HSE06+D3 run on CaSnCl4 (space group C2/m) finished: heat of formation = -1.88 eV per atom
DFT (r2SCAN) run on AuCd-type IrMo finished: heat of formation = -0.34 eV per atom
DFT (r2SCAN) run on Al₂₄B₇CoN₃₂ (space group P1) finished: heat of formation = -1.31 eV per atom
DFT (r2SCAN) run on BiHf₄₈Mg₁₅N₁₆ (space group Fmm2) finished: heat of formation = -0.75 eV per atom